Mo at the Σ9 (114)[1-10] symmetric tilt grain boundary in bcc W, substituting for W, 4.69 solute atoms per nm² / LAK + Landauer transport (remark: the same calculation in r2SCAN missed its lab check on pure metals' clean boundaries; may not be converged) / specific resistance added to the clean boundary's 0.040 fΩ m² / specific resistance 1.58 fΩ m² / mean electron reflection probability 54.7 % / Landauer conductance per area 0.3462 ×10¹⁵ S/m²